DFT results

Q: What does PBEsol give for the (010) surface of Pt2GeSi (Pmc21) (12.2 Å film)?
A: The E_vac − E_F is 4.6 eV.

Task: estimate the PET-OMat-S (machine-learned potential) result for the (0 0 1) surface plane of orthorhombic tungsten monophosphide (film thickness 12.5 Å).
Answer: surface energy σ 2.0 J/m²

Q: What does r2SCAN give for the (0 0 1) surface plane of rock-salt hafnium(III) nitride (Fm-3m, No. 225) (film thickness 11.3 Å)?
A: The D(E) averaged from about 0.2 eV below to about 0.2 eV above E_F is 0.303 states/eV per atom.

Experiment gives Te (P3121) a band gap of 0.33 eV (0 K).
Task: estimate the HSEsol result for tellurium-I.
Answer: theoretical energy gap 0.5 eV